First-principles data

Task: estimate the r2SCAN meta-GGA result for Ge2ON2 [Pnma].
Answer: shear modulus μ 40 GPa and Young's modulus 91 GPa